Within ωB97M-V//ωB97X-D3(BJ), gaseous Mo(NtBu)Me2 (name: (tert-butylimido)dimethylmolybdenum) (remark: not checked against measurements) is found to have a vertical ionization energy of 7.67 eV, an adiabatic ionization potential of 6.39 eV and an EA (vertical) of 0.69 eV.